Crystal & Symmetry & Theory & Remark & Formation enthalpy [eV/atom] \\
\hline
VZr2N3 & Immm, no. 71 & revTPSS & doubtful: it includes the strain energy of another functional's geometry & -1.5 \\
Sn2Cu3 & C2/m, no. 12 & WC & doubtful: it includes the strain energy of another functional's geometry & 0.2 \\
NbTa2B6 & P6/mmm, no. 191 & PBEsol & - & -0.7 \\
AlYSc2N4 & P4mm, no. 99 & r2SCAN & - & -1.7 \\
ordered Pt5Sn0.5Ge0.5 & P-1, no. 2 & vdW-DF3-opt2 & - & -0.2 \\
YCO3F & P-62m & r²SCAN+D3(BJ)-ATM & - & -2.9 \\
YPt2Cu & I4/mmm & LDA & - & -0.8 \\
Sn2Zn4SeTe5 & P3m1 & r2SCAN & - & -0.3 \\
BiHfAl & P4/nmm, no. 129 & HSE06 & - & -0.2 \\
GaAgSe2O8 & C2/m, no. 12 & GAM & - & -0.7 \\
Ti2Mn2AlGa3 & I4mm & PBEsol & - & -0.3 \\
Al2Pt2VTa & P-4m2, no. 115 & vdW-DF-C09 & - & -0.5 \\
InPdPtZr & F-43m, no. 216 & PBEsol & - & -0.8 \\
Zn6In3MgCa2 & I4mm, no. 107 & r2SCAN & - & -0.1 \\
Sr2CdPbTe4 & P2/m & LDA & doubtful: it includes the strain energy of another functional's geometry & -0.9 \\
In2Ga3Sb3As2 & R3m & rev-vdW-DF2 & - & -0.1 \\